Calculated properties

r2SCAN predicts that a Zn atom (bonded to 4 O; 3.40 Å from the defect) at an O vacancy (charge 0; the missing O was bonded to 3 In; nearest metals In at 1.7 Å, In at 1.9 Å, In at 2.0 Å, Zn at 3.1 Å and Zn at 3.4 Å) in low-density non-crystalline InGaZnO₄ (mass density 4.75 g/cm³) (remark: not checked against measurements; a learned potential made the glass; with the core hole its sign may differ) has an initial-state contribution to the Zn 1s binding energy shift from the average over Zn atoms in the defect-free film of 0.47 eV and an initial-state Zn 1s core-level binding energy shift relative to the same atom in the defect-free structure of 0.08 eV. r2SCAN predicts that a Zn atom (neighbours O at 1.89, 1.90, 2.11 and 2.26 Å; nearest metal Zn at 2.85 Å; 3.63 Å from the defect) at interstitial H (charge +1; as a hydroxyl; nearest metals Zn at 2.1 Å, Zn at 2.4 Å, In at 2.6 Å, In at 2.7 Å and Zn at 2.7 Å) in amorphous In-Zn-O with In:Zn = 1:3 (remark: not checked against measurements; a learned potential made the glass; includes a lasting rearrangement of the glass; without the cell's charged background, about 0.2 eV higher per unit of positive charge; with the core hole its sign may differ) has an initial-state contribution to the Zn 1s binding energy shift from the average over Zn atoms in the defect-free film of 0.82 eV and an initial-state Zn 1s core-level binding energy shift relative to the same atom in the defect-free structure of 0.77 eV.